ωB97M-V//ωB97X-D3(BJ) predicts that the gas-phase protolysis SiH(N(CH3)2)3 + HCOOH → Si(N(CH3)2)3(OCHO) + H2 (remark: this method missed its lab check on activation energies) has a ΔH‡(298 K) relative to separated reactants on the singlet surface of 105.2 kJ mol⁻¹. ωB97M-V//ωB97X-D3(BJ) gives the gas-phase silylation GeH4 + SiH2Cl2 → GeH3SiHCl2 + H2 (remark: not checked against measurements) a ΔH‡(298 K) relative to separated reactants on the singlet surface of 265.7 kJ mol⁻¹. r2SCAN-D4//ωB97X-D3(BJ) gives the vapor-phase ligand metathesis of SnHCl3 with BH3 giving SnH2Cl2 and BH2Cl (remark: not checked against measurements) a ΔH‡(298 K) relative to separated reactants on the singlet surface of -14.5 kJ mol⁻¹. r2SCAN-D4//ωB97X-D3(BJ) gives the gas-phase protolysis RhCl3 + (CH3)3CNH2 → Rh((CH3)3CNH)Cl2 + HCl (remark: the same calculation in ωB97M-V missed its lab check on activation energies; a ground state's spin is unsure) a ΔH‡(298 K) relative to separated reactants on the triplet surface of -33.3 kJ mol⁻¹. PW6B95-D3(BJ)//ωB97X-D3(BJ) predicts that the oxygen-transfer redox reaction PtCl2(CO)2(g) + N2O(g) → PtOCl2(CO)2(g) + N2(g) (remark: the same calculation in ωB97M-V missed its lab check on activation energies; a lower saddle may exist; strong spin-orbit coupling is left out; a far lower saddle may exist) has a ΔH‡(298 K) relative to separated reactants on the triplet surface of 310.6 kJ mol⁻¹. PW6B95-D3(BJ)//ωB97X-D3(BJ) predicts that the gas-phase silylation Mo(CH2CHCH2)Cp(CO)2 + SiH2Cl2 → Mo(SiHCl2)Cp(CO)2 + CH3CHCH2 (remark: not checked against measurements; part of the path wasn't followed, so the barrier may be higher) has a ΔH‡(298 K) relative to separated reactants on the singlet surface of 88.3 kJ mol⁻¹. PBE0-D3(BJ)//ωB97X-D3(BJ) predicts that the gas-phase ligand exchange Ti(CH3CH(CH3)O)4 + Si2H6 → TiH(CH3CH(CH3)O)3 + CH3CH(CH3)OSiH2SiH3 (remark: not checked against measurements; the saddle lies below the separated products) has a ΔH‡(298 K) relative to separated reactants on the singlet surface of 38.1 kJ mol⁻¹. PW6B95-D3(BJ)//ωB97X-D3(BJ) gives the gas-phase protolysis MgCp2 + HI → MgCpI + CpH (remark: the same calculation in ωB97M-V missed its lab check on activation energies) a ΔH‡(298 K) relative to separated reactants on the singlet surface of 25.5 kJ mol⁻¹.